Relaxed structures from a DFT study of an adlayer of CuCp on Al/Cu-terminated η2-CuAl(001) (axes b < c < a)

They can include metastable forms and reference structures, such as a clean host or a free molecule. Learned potentials proposed many of the starting structures, and made any amorphous part.

A slab (Al60C5Cu56H5), relaxed in rev-vdW-DF2 with the first 80 atoms held:
126
Lattice="11.861 0 0 -5.7262 10.3872 0 0 0 32.5" pbc="T T F"
Al 3.222 1.439 6
Cu 5.719 1.651 6.026
Al -0.295 3.516 6
Cu 2.202 3.728 6.026
Al 8.048 5.594 6
Cu -1.315 5.806 6.026
Al 4.531 7.671 6
Cu 7.028 7.883 6.026
Al 1.013 9.749 6
Cu 3.511 9.961 6.026
Al 8.217 1.863 6.053
Al 4.699 3.94 6.053
Al 1.182 6.018 6.053
Al -2.335 8.095 6.053
Al 6.008 10.173 6.053
Cu 1.074 1.818 7.314
Cu 9.417 3.895 7.314
Cu 5.9 5.973 7.314
Cu 2.382 8.05 7.314
Cu -1.135 10.128 7.314
Cu 10.333 1.429 7.399
Cu 6.815 3.507 7.399
Cu 3.298 5.584 7.399
Cu -0.219 7.662 7.399
Cu -3.737 9.739 7.399
Al 5.745 1.694 8.638
Al 2.228 3.772 8.638
Al -1.29 5.849 8.638
Al 7.054 7.926 8.638
Al 3.536 10.004 8.638
Al 2.954 0.985 8.86
Al -0.563 3.063 8.86
Al 7.78 5.14 8.86
Al 4.263 7.217 8.86
Al 0.745 9.295 8.86
Al 0.163 0.276 9.083
Al 8.507 2.353 9.083
Al 4.989 4.431 9.083
Al 1.472 6.508 9.083
Al -2.046 8.586 9.083
Cu 7.436 0.541 10.321
Cu 3.919 2.618 10.321
Cu 0.401 4.696 10.321
Cu -3.116 6.773 10.321
Cu 5.227 8.851 10.321
Cu 4.834 0.152 10.406
Cu 1.317 2.229 10.406
Cu -2.201 4.307 10.406
Cu 6.143 6.384 10.406
Cu 2.625 8.462 10.406
Al 9.552 0.107 11.668
Cu 0.189 0.319 11.694
Al 2.686 0.531 11.72
Al 6.035 2.185 11.668
Cu 8.532 2.397 11.694
Al -0.832 2.608 11.72
Al 2.517 4.262 11.668
Cu 5.015 4.474 11.694
Al 7.512 4.686 11.72
Al -1 6.34 11.668
Cu 1.497 6.551 11.694
Al 3.995 6.763 11.72
Al -4.518 8.417 11.668
Cu -2.02 8.629 11.694
Al 0.477 8.841 11.72
Cu 7.404 0.486 12.982
Cu 3.886 2.564 12.982
Cu 0.369 4.641 12.982
Cu -3.148 6.718 12.982
Cu 5.195 8.796 12.982
Cu 4.802 0.097 13.067
Cu 1.284 2.175 13.067
Cu -2.233 4.252 13.067
Cu 6.111 6.33 13.067
Cu 2.593 8.407 13.067
Al 0.214 0.362 14.305
Al 8.557 2.44 14.305
Al 5.04 4.517 14.305
Al 1.523 6.595 14.305
Al -1.995 8.672 14.305
Al 5.787 1.759 14.53
Al 2.264 3.83 14.539
Al 7.095 7.986 14.537
Al 3.578 10.073 14.538
Al -1.282 5.89 14.575
Al 2.994 1.017 14.742
Al 7.775 5.193 14.732
Al -0.508 3.094 14.765
Al 4.279 7.277 14.765
Al 0.78 9.348 14.752
Cu -0.288 7.527 16.045
Cu 10.26 1.3 16.09
Cu 6.743 3.364 16.067
Cu 0.61 5.117 16.097
Cu 3.215 5.447 16.078
Cu -3.813 9.594 16.065
Cu 7.713 0.99 16.188
Cu 4.188 3.05 16.164
Cu -2.829 7.204 16.194
Cu 5.49 9.286 16.183
Al 0.595 0.986 17.127
Al 8.963 3.127 17.112
Al 5.423 5.148 17.114
Al -1.603 9.297 17.104
Cu 3.064 1.116 17.25
Cu 7.871 5.305 17.224
Al 1.878 7.196 17.203
Al 5.527 1.307 17.305
Cu -0.459 3.237 17.306
Al 2.039 3.334 17.316
Cu 4.36 7.368 17.271
Al 6.844 7.543 17.316
Cu 0.85 9.452 17.253
Al 3.308 9.604 17.306
Al -1.522 5.557 17.587
Cu 0.921 5.14 18.514
H -2.035 7.021 19.635
C -1.308 6.211 19.741
H 0.581 7.444 19.887
C 0.106 6.469 19.986
H 9.275 4.478 20.392
C -1.604 4.949 20.377
C 0.64 5.337 20.654
C -0.43 4.406 20.877
H 1.648 5.259 21.062
H -0.321 3.425 21.334

A slab (Al60C5Cu56H5), relaxed in rev-vdW-DF2 with the first 80 atoms held:
126
Lattice="11.861 0 0 -5.7262 10.3872 0 0 0 32.5" pbc="T T F"
Al 3.222 1.439 6
Cu 5.719 1.651 6.026
Al -0.295 3.516 6
Cu 2.202 3.728 6.026
Al 8.048 5.594 6
Cu -1.315 5.806 6.026
Al 4.531 7.671 6
Cu 7.028 7.883 6.026
Al 1.013 9.749 6
Cu 3.511 9.961 6.026
Al 8.217 1.863 6.053
Al 4.699 3.94 6.053
Al 1.182 6.018 6.053
Al -2.335 8.095 6.053
Al 6.008 10.173 6.053
Cu 1.074 1.818 7.314
Cu 9.417 3.895 7.314
Cu 5.9 5.973 7.314
Cu 2.382 8.05 7.314
Cu -1.135 10.128 7.314
Cu 10.333 1.429 7.399
Cu 6.815 3.507 7.399
Cu 3.298 5.584 7.399
Cu -0.219 7.662 7.399
Cu -3.737 9.739 7.399
Al 5.745 1.694 8.638
Al 2.228 3.772 8.638
Al -1.29 5.849 8.638
Al 7.054 7.926 8.638
Al 3.536 10.004 8.638
Al 2.954 0.985 8.86
Al -0.563 3.063 8.86
Al 7.78 5.14 8.86
Al 4.263 7.217 8.86
Al 0.745 9.295 8.86
Al 0.163 0.276 9.083
Al 8.507 2.353 9.083
Al 4.989 4.431 9.083
Al 1.472 6.508 9.083
Al -2.046 8.586 9.083
Cu 7.436 0.541 10.321
Cu 3.919 2.618 10.321
Cu 0.401 4.696 10.321
Cu -3.116 6.773 10.321
Cu 5.227 8.851 10.321
Cu 4.834 0.152 10.406
Cu 1.317 2.229 10.406
Cu -2.201 4.307 10.406
Cu 6.143 6.384 10.406
Cu 2.625 8.462 10.406
Al 9.552 0.107 11.668
Cu 0.189 0.319 11.694
Al 2.686 0.531 11.72
Al 6.035 2.185 11.668
Cu 8.532 2.397 11.694
Al -0.832 2.608 11.72
Al 2.517 4.262 11.668
Cu 5.015 4.474 11.694
Al 7.512 4.686 11.72
Al -1 6.34 11.668
Cu 1.497 6.551 11.694
Al 3.995 6.763 11.72
Al -4.518 8.417 11.668
Cu -2.02 8.629 11.694
Al 0.477 8.841 11.72
Cu 7.404 0.486 12.982
Cu 3.886 2.564 12.982
Cu 0.369 4.641 12.982
Cu -3.148 6.718 12.982
Cu 5.195 8.796 12.982
Cu 4.802 0.097 13.067
Cu 1.284 2.175 13.067
Cu -2.233 4.252 13.067
Cu 6.111 6.33 13.067
Cu 2.593 8.407 13.067
Al 0.214 0.362 14.305
Al 8.557 2.44 14.305
Al 5.04 4.517 14.305
Al 1.523 6.595 14.305
Al -1.995 8.672 14.305
Al 5.782 1.757 14.538
Al 2.265 3.844 14.526
Al -1.252 5.902 14.542
Al 7.082 7.986 14.54
Al 3.581 10.072 14.526
Al 2.983 1.043 14.75
Al -0.52 3.102 14.758
Al 7.808 5.188 14.764
Al 4.275 7.274 14.758
Al 0.782 9.349 14.75
Cu -0.297 7.535 16.037
Cu -3.812 9.611 16.037
Cu 10.249 1.289 16.07
Cu 6.731 3.365 16.082
Cu 3.212 5.444 16.07
Cu -2.872 7.189 16.115
Cu 7.685 0.973 16.183
Cu 4.175 3.046 16.182
Cu 0.659 5.139 16.203
Cu 5.488 9.292 16.201
Al 0.587 0.982 17.127
Al 8.933 3.059 17.132
Al 5.398 5.145 17.132
Al 1.882 7.221 17.128
Cu 3.043 1.114 17.262
Al 5.491 1.266 17.299
Cu -0.47 3.213 17.274
Al 1.998 3.37 17.302
Cu 7.858 5.275 17.284
Al -1.508 5.451 17.332
Cu 4.345 7.372 17.273
Al 6.804 7.543 17.327
Al -1.682 9.204 17.263
Cu 0.813 9.437 17.262
Al 3.293 9.61 17.302
Cu -2.919 7.126 18.648
H -1.517 9.419 19.97
C -2.088 8.506 20.133
H -0.485 6.941 20.33
H -4.204 9.254 20.268
C -1.539 7.205 20.381
C -3.502 8.427 20.351
C -3.813 7.093 20.742
C -2.606 6.342 20.762
H -2.515 5.285 20.998
H 7.053 6.711 20.961

A slab (Al60C5Cu56H5), relaxed in rev-vdW-DF2 with the first 80 atoms held:
126
Lattice="11.861 0 0 -5.7262 10.3872 0 0 0 32.5" pbc="T T F"
Al 3.222 1.439 6
Cu 5.719 1.651 6.026
Al -0.295 3.516 6
Cu 2.202 3.728 6.026
Al 8.048 5.594 6
Cu -1.315 5.806 6.026
Al 4.531 7.671 6
Cu 7.028 7.883 6.026
Al 1.013 9.749 6
Cu 3.511 9.961 6.026
Al 8.217 1.863 6.053
Al 4.699 3.94 6.053
Al 1.182 6.018 6.053
Al -2.335 8.095 6.053
Al 6.008 10.173 6.053
Cu 1.074 1.818 7.314
Cu 9.417 3.895 7.314
Cu 5.9 5.973 7.314
Cu 2.382 8.05 7.314
Cu -1.135 10.128 7.314
Cu 10.333 1.429 7.399
Cu 6.815 3.507 7.399
Cu 3.298 5.584 7.399
Cu -0.219 7.662 7.399
Cu -3.737 9.739 7.399
Al 5.745 1.694 8.638
Al 2.228 3.772 8.638
Al -1.29 5.849 8.638
Al 7.054 7.926 8.638
Al 3.536 10.004 8.638
Al 2.954 0.985 8.86
Al -0.563 3.063 8.86
Al 7.78 5.14 8.86
Al 4.263 7.217 8.86
Al 0.745 9.295 8.86
Al 0.163 0.276 9.083
Al 8.507 2.353 9.083
Al 4.989 4.431 9.083
Al 1.472 6.508 9.083
Al -2.046 8.586 9.083
Cu 7.436 0.541 10.321
Cu 3.919 2.618 10.321
Cu 0.401 4.696 10.321
Cu -3.116 6.773 10.321
Cu 5.227 8.851 10.321
Cu 4.834 0.152 10.406
Cu 1.317 2.229 10.406
Cu -2.201 4.307 10.406
Cu 6.143 6.384 10.406
Cu 2.625 8.462 10.406
Al 9.552 0.107 11.668
Cu 0.189 0.319 11.694
Al 2.686 0.531 11.72
Al 6.035 2.185 11.668
Cu 8.532 2.397 11.694
Al -0.832 2.608 11.72
Al 2.517 4.262 11.668
Cu 5.015 4.474 11.694
Al 7.512 4.686 11.72
Al -1 6.34 11.668
Cu 1.497 6.551 11.694
Al 3.995 6.763 11.72
Al -4.518 8.417 11.668
Cu -2.02 8.629 11.694
Al 0.477 8.841 11.72
Cu 7.404 0.486 12.982
Cu 3.886 2.564 12.982
Cu 0.369 4.641 12.982
Cu -3.148 6.718 12.982
Cu 5.195 8.796 12.982
Cu 4.802 0.097 13.067
Cu 1.284 2.175 13.067
Cu -2.233 4.252 13.067
Cu 6.111 6.33 13.067
Cu 2.593 8.407 13.067
Al 0.214 0.362 14.305
Al 8.557 2.44 14.305
Al 5.04 4.517 14.305
Al 1.523 6.595 14.305
Al -1.995 8.672 14.305
Al 5.782 1.756 14.538
Al 2.266 3.844 14.526
Al -1.252 5.902 14.541
Al 7.082 7.986 14.541
Al 3.581 10.072 14.526
Al 2.983 1.043 14.749
Al -0.52 3.101 14.757
Al 7.809 5.187 14.764
Al 4.276 7.275 14.758
Al 0.782 9.349 14.751
Cu -0.296 7.534 16.037
Cu -3.812 9.61 16.036
Cu 10.25 1.287 16.07
Cu 6.732 3.365 16.082
Cu 3.214 5.444 16.07
Cu -2.871 7.188 16.115
Cu 7.685 0.972 16.183
Cu 4.176 3.046 16.183
Cu 0.661 5.138 16.201
Cu 5.489 9.291 16.203
Al 0.588 0.98 17.128
Al 8.934 3.057 17.132
Al 5.4 5.146 17.132
Al 1.884 7.221 17.127
Cu 3.044 1.115 17.26
Al 5.492 1.266 17.299
Cu -0.469 3.21 17.273
Al 1.999 3.369 17.302
Cu 7.859 5.274 17.283
Al -1.506 5.447 17.33
Cu 4.348 7.372 17.274
Al 6.808 7.544 17.33
Al -1.682 9.204 17.262
Cu 0.813 9.435 17.264
Al 3.293 9.609 17.302
Cu -2.905 7.117 18.648
H -1.745 9.531 19.978
C -2.203 8.556 20.141
H -0.433 7.178 20.278
H -4.388 9.061 20.332
C -1.508 7.322 20.36
C -3.597 8.316 20.38
C -2.467 6.339 20.742
C -3.749 6.951 20.758
H -2.253 5.295 20.959
H 7.171 6.456 20.988

A slab (Al60C5Cu56H5), relaxed in rev-vdW-DF2 with the first 80 atoms held:
126
Lattice="11.861 0 0 -5.7262 10.3872 0 0 0 32.5" pbc="T T F"
Al 3.222 1.439 6
Cu 5.719 1.651 6.026
Al -0.295 3.516 6
Cu 2.202 3.728 6.026
Al 8.048 5.594 6
Cu -1.315 5.806 6.026
Al 4.531 7.671 6
Cu 7.028 7.883 6.026
Al 1.013 9.749 6
Cu 3.511 9.961 6.026
Al 8.217 1.863 6.053
Al 4.699 3.94 6.053
Al 1.182 6.018 6.053
Al -2.335 8.095 6.053
Al 6.008 10.173 6.053
Cu 1.074 1.818 7.314
Cu 9.417 3.895 7.314
Cu 5.9 5.973 7.314
Cu 2.382 8.05 7.314
Cu -1.135 10.128 7.314
Cu 10.333 1.429 7.399
Cu 6.815 3.507 7.399
Cu 3.298 5.584 7.399
Cu -0.219 7.662 7.399
Cu -3.737 9.739 7.399
Al 5.745 1.694 8.638
Al 2.228 3.772 8.638
Al -1.29 5.849 8.638
Al 7.054 7.926 8.638
Al 3.536 10.004 8.638
Al 2.954 0.985 8.86
Al -0.563 3.063 8.86
Al 7.78 5.14 8.86
Al 4.263 7.217 8.86
Al 0.745 9.295 8.86
Al 0.163 0.276 9.083
Al 8.507 2.353 9.083
Al 4.989 4.431 9.083
Al 1.472 6.508 9.083
Al -2.046 8.586 9.083
Cu 7.436 0.541 10.321
Cu 3.919 2.618 10.321
Cu 0.401 4.696 10.321
Cu -3.116 6.773 10.321
Cu 5.227 8.851 10.321
Cu 4.834 0.152 10.406
Cu 1.317 2.229 10.406
Cu -2.201 4.307 10.406
Cu 6.143 6.384 10.406
Cu 2.625 8.462 10.406
Al 9.552 0.107 11.668
Cu 0.189 0.319 11.694
Al 2.686 0.531 11.72
Al 6.035 2.185 11.668
Cu 8.532 2.397 11.694
Al -0.832 2.608 11.72
Al 2.517 4.262 11.668
Cu 5.015 4.474 11.694
Al 7.512 4.686 11.72
Al -1 6.34 11.668
Cu 1.497 6.551 11.694
Al 3.995 6.763 11.72
Al -4.518 8.417 11.668
Cu -2.02 8.629 11.694
Al 0.477 8.841 11.72
Cu 7.404 0.486 12.982
Cu 3.886 2.564 12.982
Cu 0.369 4.641 12.982
Cu -3.148 6.718 12.982
Cu 5.195 8.796 12.982
Cu 4.802 0.097 13.067
Cu 1.284 2.175 13.067
Cu -2.233 4.252 13.067
Cu 6.111 6.33 13.067
Cu 2.593 8.407 13.067
Al 0.214 0.362 14.305
Al 8.557 2.44 14.305
Al 5.04 4.517 14.305
Al 1.523 6.595 14.305
Al -1.995 8.672 14.305
Al 5.768 1.733 14.544
Al 2.26 3.842 14.528
Al -1.246 5.915 14.532
Al 7.091 7.998 14.532
Al 3.582 10.066 14.528
Al 2.961 1.036 14.747
Al 0.786 9.325 14.745
Al -0.536 3.115 14.759
Al 7.818 5.205 14.767
Al 4.296 7.267 14.759
Cu 6.736 3.371 16.031
Cu 7.688 0.955 16.122
Cu 10.246 1.291 16.085
Cu 4.161 3.039 16.125
Cu 3.219 5.441 16.085
Cu -0.304 7.529 16.077
Cu -3.812 9.601 16.077
Cu 0.665 5.134 16.179
Cu -2.855 7.216 16.192
Cu 5.484 9.294 16.179
Al 0.597 0.999 17.119
Al 1.897 7.237 17.118
Al -1.61 9.322 17.141
Al 8.935 3.056 17.166
Al 5.398 5.146 17.166
Cu 3.062 1.148 17.262
Cu -0.468 3.219 17.271
Al 2.011 3.386 17.312
Cu 7.884 5.316 17.282
Al -1.507 5.458 17.306
Cu 4.354 7.377 17.271
Al 6.817 7.548 17.306
Cu 0.837 9.466 17.259
Al 3.303 9.628 17.314
Al 5.546 1.355 17.373
Cu 6.753 3.411 18.535
H 5.635 1.146 20.131
C 6.118 2.12 20.186
H 8.302 1.587 20.293
C 7.527 2.35 20.325
C 5.454 3.382 20.335
H 4.378 3.541 20.299
C 7.723 3.739 20.561
C 6.446 4.375 20.564
H 8.681 4.234 20.691
H 6.264 5.439 20.698

A slab (Al60C5Cu56H5), relaxed in rev-vdW-DF2 with the first 80 atoms held:
126
Lattice="11.861 0 0 -5.7262 10.3872 0 0 0 32.5" pbc="T T F"
Al 3.222 1.439 6
Cu 5.719 1.651 6.026
Al -0.295 3.516 6
Cu 2.202 3.728 6.026
Al 8.048 5.594 6
Cu -1.315 5.806 6.026
Al 4.531 7.671 6
Cu 7.028 7.883 6.026
Al 1.013 9.749 6
Cu 3.511 9.961 6.026
Al 8.217 1.863 6.053
Al 4.699 3.94 6.053
Al 1.182 6.018 6.053
Al -2.335 8.095 6.053
Al 6.008 10.173 6.053
Cu 1.074 1.818 7.314
Cu 9.417 3.895 7.314
Cu 5.9 5.973 7.314
Cu 2.382 8.05 7.314
Cu -1.135 10.128 7.314
Cu 10.333 1.429 7.399
Cu 6.815 3.507 7.399
Cu 3.298 5.584 7.399
Cu -0.219 7.662 7.399
Cu -3.737 9.739 7.399
Al 5.745 1.694 8.638
Al 2.228 3.772 8.638
Al -1.29 5.849 8.638
Al 7.054 7.926 8.638
Al 3.536 10.004 8.638
Al 2.954 0.985 8.86
Al -0.563 3.063 8.86
Al 7.78 5.14 8.86
Al 4.263 7.217 8.86
Al 0.745 9.295 8.86
Al 0.163 0.276 9.083
Al 8.507 2.353 9.083
Al 4.989 4.431 9.083
Al 1.472 6.508 9.083
Al -2.046 8.586 9.083
Cu 7.436 0.541 10.321
Cu 3.919 2.618 10.321
Cu 0.401 4.696 10.321
Cu -3.116 6.773 10.321
Cu 5.227 8.851 10.321
Cu 4.834 0.152 10.406
Cu 1.317 2.229 10.406
Cu -2.201 4.307 10.406
Cu 6.143 6.384 10.406
Cu 2.625 8.462 10.406
Al 9.552 0.107 11.668
Cu 0.189 0.319 11.694
Al 2.686 0.531 11.72
Al 6.035 2.185 11.668
Cu 8.532 2.397 11.694
Al -0.832 2.608 11.72
Al 2.517 4.262 11.668
Cu 5.015 4.474 11.694
Al 7.512 4.686 11.72
Al -1 6.34 11.668
Cu 1.497 6.551 11.694
Al 3.995 6.763 11.72
Al -4.518 8.417 11.668
Cu -2.02 8.629 11.694
Al 0.477 8.841 11.72
Cu 7.404 0.486 12.982
Cu 3.886 2.564 12.982
Cu 0.369 4.641 12.982
Cu -3.148 6.718 12.982
Cu 5.195 8.796 12.982
Cu 4.802 0.097 13.067
Cu 1.284 2.175 13.067
Cu -2.233 4.252 13.067
Cu 6.111 6.33 13.067
Cu 2.593 8.407 13.067
Al 0.214 0.362 14.305
Al 8.557 2.44 14.305
Al 5.04 4.517 14.305
Al 1.523 6.595 14.305
Al -1.995 8.672 14.305
Al 5.781 1.756 14.538
Al 2.266 3.844 14.526
Al -1.253 5.901 14.543
Al 7.082 7.986 14.539
Al 3.581 10.072 14.526
Al 2.983 1.043 14.748
Al -0.519 3.101 14.757
Al 7.809 5.187 14.763
Al 4.276 7.275 14.758
Al 0.782 9.35 14.752
Cu -0.296 7.534 16.036
Cu -3.814 9.611 16.035
Cu 10.25 1.288 16.07
Cu 6.731 3.365 16.082
Cu 3.214 5.444 16.07
Cu -2.872 7.189 16.115
Cu 7.684 0.972 16.183
Cu 4.176 3.047 16.183
Cu 0.66 5.138 16.201
Cu 5.488 9.292 16.203
Al 0.587 0.981 17.129
Al 8.934 3.058 17.131
Al 5.4 5.146 17.133
Al 1.884 7.22 17.128
Cu 3.043 1.116 17.258
Al 5.491 1.267 17.3
Cu -0.47 3.211 17.273
Al 1.998 3.37 17.302
Cu 7.859 5.274 17.281
Al -1.506 5.449 17.332
Cu 4.347 7.373 17.275
Al 6.808 7.544 17.328
Al -1.683 9.206 17.255
Cu 0.811 9.435 17.266
Al 3.292 9.61 17.303
Cu -2.902 7.118 18.646
H -1.98 9.618 19.987
C -2.348 8.607 20.153
H -0.462 7.394 20.289
H -4.57 8.913 20.337
C -1.546 7.441 20.368
C -3.716 8.24 20.379
C -2.414 6.37 20.734
C -3.747 6.864 20.747
H -2.107 5.349 20.947
H 7.221 6.285 20.969

A slab (Al60C10Cu57H10), relaxed in rev-vdW-DF2 with the first 80 atoms held:
137
Lattice="11.861 0 0 -5.7262 10.3872 0 0 0 32.5" pbc="T T F"
Al 3.222 1.439 6
Cu 5.719 1.651 6.026
Al -0.295 3.516 6
Cu 2.202 3.728 6.026
Al 8.048 5.594 6
Cu -1.315 5.806 6.026
Al 4.531 7.671 6
Cu 7.028 7.883 6.026
Al 1.013 9.749 6
Cu 3.511 9.961 6.026
Al 8.217 1.863 6.053
Al 4.699 3.94 6.053
Al 1.182 6.018 6.053
Al -2.335 8.095 6.053
Al 6.008 10.173 6.053
Cu 1.074 1.818 7.314
Cu 9.417 3.895 7.314
Cu 5.9 5.973 7.314
Cu 2.382 8.05 7.314
Cu -1.135 10.128 7.314
Cu 10.333 1.429 7.399
Cu 6.815 3.507 7.399
Cu 3.298 5.584 7.399
Cu -0.219 7.662 7.399
Cu -3.737 9.739 7.399
Al 5.745 1.694 8.638
Al 2.228 3.772 8.638
Al -1.29 5.849 8.638
Al 7.054 7.926 8.638
Al 3.536 10.004 8.638
Al 2.954 0.985 8.86
Al -0.563 3.063 8.86
Al 7.78 5.14 8.86
Al 4.263 7.217 8.86
Al 0.745 9.295 8.86
Al 0.163 0.276 9.083
Al 8.507 2.353 9.083
Al 4.989 4.431 9.083
Al 1.472 6.508 9.083
Al -2.046 8.586 9.083
Cu 7.436 0.541 10.321
Cu 3.919 2.618 10.321
Cu 0.401 4.696 10.321
Cu -3.116 6.773 10.321
Cu 5.227 8.851 10.321
Cu 4.834 0.152 10.406
Cu 1.317 2.229 10.406
Cu -2.201 4.307 10.406
Cu 6.143 6.384 10.406
Cu 2.625 8.462 10.406
Al 9.552 0.107 11.668
Cu 0.189 0.319 11.694
Al 2.686 0.531 11.72
Al 6.035 2.185 11.668
Cu 8.532 2.397 11.694
Al -0.832 2.608 11.72
Al 2.517 4.262 11.668
Cu 5.015 4.474 11.694
Al 7.512 4.686 11.72
Al -1 6.34 11.668
Cu 1.497 6.551 11.694
Al 3.995 6.763 11.72
Al -4.518 8.417 11.668
Cu -2.02 8.629 11.694
Al 0.477 8.841 11.72
Cu 7.404 0.486 12.982
Cu 3.886 2.564 12.982
Cu 0.369 4.641 12.982
Cu -3.148 6.718 12.982
Cu 5.195 8.796 12.982
Cu 4.802 0.097 13.067
Cu 1.284 2.175 13.067
Cu -2.233 4.252 13.067
Cu 6.111 6.33 13.067
Cu 2.593 8.407 13.067
Al 0.214 0.362 14.305
Al 8.557 2.44 14.305
Al 5.04 4.517 14.305
Al 1.523 6.595 14.305
Al -1.995 8.672 14.305
Al 5.789 1.77 14.519
Al 2.271 3.842 14.526
Al -1.257 5.927 14.515
Al 7.086 7.94 14.577
Al 3.555 10.044 14.576
Al 7.814 5.139 14.679
Al 0.746 9.35 14.748
Al 2.978 1.038 14.754
Al -0.514 3.119 14.762
Al 4.273 7.262 14.753
Cu 10.217 1.345 16.026
Cu 6.76 3.342 16.071
Cu 3.214 5.448 16.075
Cu -0.302 7.512 16.067
Cu 5.485 9.224 16.077
Cu -3.843 9.609 16.054
Cu 7.697 0.979 16.169
Cu 4.169 3.061 16.175
Cu 0.642 5.11 16.175
Cu -2.876 7.238 16.168
Al 5.437 5.162 17.095
Cu 7.866 5.295 17.122
Al 1.903 7.228 17.127
Al -1.635 9.302 17.096
Al -1.568 5.42 17.241
Cu 0.827 9.445 17.25
Al 0.537 0.881 17.315
Cu 3.021 1.134 17.257
Al 5.508 1.305 17.285
Cu -0.516 3.205 17.296
Al 1.958 3.346 17.288
Cu 4.375 7.356 17.286
Al 3.292 9.652 17.413
Al 8.778 3.044 17.583
Al 6.921 7.527 17.621
Cu 10.272 1.241 18.526
Cu 5.409 9.307 18.588
H 7.191 3.09 19.696
H -3.287 7.671 19.658
C 8.269 2.945 19.795
C 7.493 7.734 19.802
C 8.862 1.652 20.115
H 8.305 0.718 20.164
H 9.041 5.018 20.195
H 6.89 5.603 20.183
C 6.816 8.976 20.164
H -4.552 9.946 20.225
C 9.19 3.942 20.263
C 6.667 6.663 20.282
C 10.146 1.9 20.668
C -1.524 3.313 20.736
C 5.493 7.198 20.805
C 5.576 8.619 20.754
H 10.81 1.156 21.105
H -0.62 3.809 21.084
H 4.64 6.63 21.172
H 4.858 9.305 21.204

A slab (Al60C10Cu57H10), relaxed in rev-vdW-DF2 with the first 80 atoms held:
137
Lattice="11.861 0 0 -5.7262 10.3872 0 0 0 32.5" pbc="T T F"
Al 3.222 1.439 6
Cu 5.719 1.651 6.026
Al -0.295 3.516 6
Cu 2.202 3.728 6.026
Al 8.048 5.594 6
Cu -1.315 5.806 6.026
Al 4.531 7.671 6
Cu 7.028 7.883 6.026
Al 1.013 9.749 6
Cu 3.511 9.961 6.026
Al 8.217 1.863 6.053
Al 4.699 3.94 6.053
Al 1.182 6.018 6.053
Al -2.335 8.095 6.053
Al 6.008 10.173 6.053
Cu 1.074 1.818 7.314
Cu 9.417 3.895 7.314
Cu 5.9 5.973 7.314
Cu 2.382 8.05 7.314
Cu -1.135 10.128 7.314
Cu 10.333 1.429 7.399
Cu 6.815 3.507 7.399
Cu 3.298 5.584 7.399
Cu -0.219 7.662 7.399
Cu -3.737 9.739 7.399
Al 5.745 1.694 8.638
Al 2.228 3.772 8.638
Al -1.29 5.849 8.638
Al 7.054 7.926 8.638
Al 3.536 10.004 8.638
Al 2.954 0.985 8.86
Al -0.563 3.063 8.86
Al 7.78 5.14 8.86
Al 4.263 7.217 8.86
Al 0.745 9.295 8.86
Al 0.163 0.276 9.083
Al 8.507 2.353 9.083
Al 4.989 4.431 9.083
Al 1.472 6.508 9.083
Al -2.046 8.586 9.083
Cu 7.436 0.541 10.321
Cu 3.919 2.618 10.321
Cu 0.401 4.696 10.321
Cu -3.116 6.773 10.321
Cu 5.227 8.851 10.321
Cu 4.834 0.152 10.406
Cu 1.317 2.229 10.406
Cu -2.201 4.307 10.406
Cu 6.143 6.384 10.406
Cu 2.625 8.462 10.406
Al 9.552 0.107 11.668
Cu 0.189 0.319 11.694
Al 2.686 0.531 11.72
Al 6.035 2.185 11.668
Cu 8.532 2.397 11.694
Al -0.832 2.608 11.72
Al 2.517 4.262 11.668
Cu 5.015 4.474 11.694
Al 7.512 4.686 11.72
Al -1 6.34 11.668
Cu 1.497 6.551 11.694
Al 3.995 6.763 11.72
Al -4.518 8.417 11.668
Cu -2.02 8.629 11.694
Al 0.477 8.841 11.72
Cu 7.404 0.486 12.982
Cu 3.886 2.564 12.982
Cu 0.369 4.641 12.982
Cu -3.148 6.718 12.982
Cu 5.195 8.796 12.982
Cu 4.802 0.097 13.067
Cu 1.284 2.175 13.067
Cu -2.233 4.252 13.067
Cu 6.111 6.33 13.067
Cu 2.593 8.407 13.067
Al 0.214 0.362 14.305
Al 8.557 2.44 14.305
Al 5.04 4.517 14.305
Al 1.523 6.595 14.305
Al -1.995 8.672 14.305
Al 5.789 1.769 14.519
Al 2.262 3.82 14.547
Al -1.263 5.911 14.537
Al 7.096 7.981 14.535
Al 3.562 10.057 14.549
Al 3.004 1.024 14.746
Al 0.756 9.357 14.749
Al -0.536 3.117 14.756
Al 7.804 5.182 14.755
Al 4.296 7.268 14.753
Cu 10.255 1.297 16.046
Cu 3.222 5.451 16.042
Cu -0.301 7.53 16.031
Cu -3.814 9.605 16.033
Cu 6.729 3.36 16.066
Cu 0.645 5.101 16.125
Cu 5.466 9.262 16.121
Cu 7.694 0.966 16.201
Cu 4.168 3.052 16.202
Cu -2.857 7.212 16.22
Al 8.914 3.052 17.137
Al 5.403 5.125 17.141
Al -1.638 9.28 17.134
Al 1.827 7.127 17.244
Al 0.537 0.883 17.256
Cu 3.026 1.116 17.263
Al 5.502 1.279 17.293
Cu -0.487 3.167 17.281
Al 1.986 3.329 17.325
Cu 7.863 5.282 17.277
Al -1.539 5.447 17.328
Cu 4.322 7.337 17.275
Al 6.823 7.517 17.326
Cu 0.824 9.415 17.27
Al 3.263 9.577 17.324
Cu 0.592 5.019 18.657
Cu 5.4 9.185 18.654
H 0.964 0.924 19.912
H 2.509 6.899 19.951
C 0.278 0.102 20.113
H 10.136 1.114 20.231
C 1.72 6.177 20.156
H -0.139 7.437 20.192
C 10.73 0.209 20.342
C 0.329 6.464 20.326
H -4.054 8.738 20.334
H 2.87 4.264 20.434
C 1.914 4.784 20.436
C 6.794 9.132 20.381
C -0.325 5.258 20.718
C 0.653 4.229 20.797
C 5.63 8.421 20.79
C 4.528 9.32 20.761
H -1.388 5.147 20.916
H 3.496 9.077 21.004
H 0.466 3.192 21.068
H 5.589 7.367 21.052
